DFT results

Calculations on an oxygen divacancy (V_O–V_O) in monoclinic HfO2 (space group P2_1/c, monoclinic) (charge -3, spin 1/2, on the O site with 4 Hf at a mean 2.20 Å and the O site with 4 Hf at a mean 2.20 Å, about Ci symmetry, nucleus: Hf with 6 O at 2.06 to 2.28 Å, 3.36 Å from the atom with the most spin, mean of 2 alike) with HSE06 yield a net spin on the atom (in its Voronoi cell) of 0.070 electrons, a net s spin on the atom (in its PAW sphere) of 0.001 electrons, a net p spin on the atom (in its PAW sphere) of 0.001 electrons and a net d spin on the atom (in its PAW sphere) of 0.046 electrons.

Calculations on a pair made of a vacancy on the C sublattice and Ti incorporated on the Si sublattice (V_C–Ti_Si) in 4H-SiC (4H polytype, charge -1, spin 1/2, on the hexagonal site of C and the quasi-cubic site of Si, about Cs symmetry, nucleus: Ti with 3 C at 2.07 to 2.19 Å and 1 Si at 2.63 Å, part of the defect and with the most spin) with PBEsol on HSE06 geometries yield a net spin on the atom (in its Voronoi cell) of 0.279 electrons.

With DD-PBE0 on HSE06 geometries, we obtain for a pair made of the O interstitial and a vacancy on the Si sublattice (O_i–V_Si) in beta-Si3N4 (charge -3, spin 1/2, about Cs symmetry, nucleus: Si with 4 N at 1.72 to 1.75 Å, 2.47 Å from the atom with the most spin, mean of 2 alike) a net spin on the atom (in its Voronoi cell) of 0.015 electrons.

With PBEsol on HSE06 geometries, we obtain for the Os interstitial (Os_i) in diamond cubic Si (space group Fd-3m, cubic) (charge -1, spin 1/2, about D2d symmetry, nucleus: Si with 4 Si at 2.30 to 2.39 Å and 1 Os at 2.46 Å, 2.46 Å from the atom with the most spin, mean of 4 alike) a net spin on the atom (in its Voronoi cell) of 0.069 electrons.

Calculations on the H interstitial (H_i) in alpha-quartz SiO2 (space group P3_221, trigonal) (charge 0, spin 1/2, about C2 symmetry, nucleus: Si with 4 O at 1.61 Å, 3.62 Å from the atom with the most spin, mean of 2 alike) with r2SCAN on HSE06 geometries (remark: this charge is never the stable one) yield a net spin on the atom (in its Voronoi cell) of 0.002 electrons.

With HSE06, we obtain for a pair made of a vacancy on the Si sublattice and O on the N site (V_Si–O_N) in orthorhombic Si2N2O (space group Cmc2_1, orthorhombic) (charge 0, spin 1/2, about C1 symmetry, nucleus: Si with 1 O at 1.61 Å and 3 N at 1.69 to 1.79 Å, 2.51 Å from the atom with the most spin) a net spin on the atom (in its Voronoi cell) of 0.012 electrons, a net s spin on the atom (in its PAW sphere) of 0.001 electrons, a net p spin on the atom (in its PAW sphere) of 0.001 electrons and a net d spin on the atom (in its PAW sphere) of 0.005 electrons.